Simulation summary

Au2Cu [P-3m1], (0001) surface, 20.1 Å film
functional: DFT (PBE)
avg. NN distance rNN: 2.692 Å
distance between the top and bottom atomic planes of the slab: 17.62 Å
smallest interatomic separation: 2.688 Å

BaPbHfZrO6 [Pmmm]
functional: revPBE
remark: doubtful
conduction-band effective mass: 0.67 m_e

chalcopyrite CdGeAs₂, (110) surface, thickness t = 8.4 Å
functional: DFT-LDA
ionisation energy: 5.21 eV

Nb₄SiTe₄ [Pbam]
functional: PET-MAD-S 1.6+D3(BJ) (machine-learned potential)
average volume per atom: 25.8 A^3/atom

GeSi₃ [R3m]
functional: DFT (PBEsol)
calculated energy gap: 0.42 eV

HfGeZrTiO8 [P2]
functional: revTPSS
remark: doubtful
hole effective mass mh* harmonically averaged over directions: 2.194 m_e

Fe₃CoPtNi [P3m1], (11-20) surface, thickness t = 7.9 Å
functional: revPBE
density of states within about 0.2 eV of the Fermi energy: 0.885 states/eV per atom
spin polarization near the Fermi level: -57.47 %
largest on-site spin moment: 2.873 Bohr magnetons

orthorhombic CrVO₄, (110) surface, thickness t = 9.3 Å
functional: DFT (PBE)
net magnetization: 0.50 Bohr magnetons per atom